| Crystal | System | Theory | Remark | Result |
|---|---|---|---|---|
| isolated slab with 5 metal-atom layers built from bulk ferroelectric Pca21 HfO₂ in the (111) orientation | polar axis c, with 4 × (O added as a peroxide) on each face per 45 Å² cell | r2SCAN+rVV10 | not checked against measurements; the relaxation didn't fully converge; unsure, as the film's gap is nearly or fully closed in r2SCAN+rVV10; without spin, though a triplet is lower in r2SCAN+rVV10; includes the effect of the field from its faces' net charge | slab energy in excess of the bulk crystal and free O₂ at 0 K, divided by the total area of both surfaces 2.410 J/m^2; ΔE vs. bulk m-phase (P21/c) and free O₂ at 0 K 720.4 meV per cation; E_ads per O bound as peroxide (vs. bare film + O₂, negative if favorable) 0.453 eV |
| isolated slab with 8 metal-atom layers built from bulk ferroelectric Pca21 ZrO₂ in the (101) orientation | polar axis c, with 5 H2O taken up on each face per 37 Å² cell | one-shot HSE06 on r2SCAN+rVV10 orbitals and geometries | not checked against measurements; includes the effect of the field from its faces' net charge; it may have no barrier to the lower form; only metastable | slab energy in excess of the bulk crystal and free H₂O at 0 K, divided by the total area of both surfaces -0.458 J/m^2; ΔE vs. bulk m-phase (P21/c) and free H₂O at 0 K -70.1 meV per cation |
| unsupported (111) nanosheet comprising 5 cationic layers of orthorhombic Pbcn-Hf₀.₅Zr₀.₅O₂ | indexed on a 4.9 × 5.7 × 5.2 Å cell, Hf and Zr in alternate planes, in-plane lattice relaxed, with areas as cut, bare | r2SCAN on r2SCAN+rVV10 geometries | not checked against measurements; the film left that phase as it relaxed, and what it became depends on the search | surface excess energy per unit area relative to the parent crystal, averaged over both sides 0.851 J/m^2; total energy relative to the bulk m-phase (P21/c) 364.2 meV per cation; magnitude of the vacuum-level offset between the two faces 0.01 eV |